DFT results

Formula & Space group & System & Theory & Theoretical energy gap [eV] \\
\hline
LaYSc2Zn2In2 & P-4m2 & - & HSE06 hybrid DFT & 0.00 \\
NiFe$_{2}$Mn & I4/mmm, No. 139 & - & HISS & 0.00 \\
SrTiF6 & R-3m & (11-20) surface, 3.6 Å film & HISS & 8.03 \\
Sn$_{2}$CuLi$_{2}$ & - & film with its surfaces parallel to the (001) planes, film thickness ~10 Å & HISS & 0.00 \\